Calculated properties

When the 180° domain wall on the (10-10) plane in wurtzite Al0.833Mg0.083Si0.083N (zigzag IDB* wall, 1 random configuration, cell size 216 sites) is calculated with r²SCAN+rVV10 (remark: not checked against measurements), the DW energy is 265 mJ/m² and the average Peierls-type barrier for one-step motion of a flat domain wall is 535 mJ/m².
We ran LDA on r²SCAN+rVV10 geometries on the 180° domain wall on (110) in polar orthorhombic (Pca21) ZrO2 (with the tetragonal pattern kept and the polar layers in register) (remark: not checked against measurements) and found that its DW energy is 286.8 mJ/m² and its energy barrier for rigid translation of the entire wall by one step, O crossing the cation plane is 670.2 mJ/m².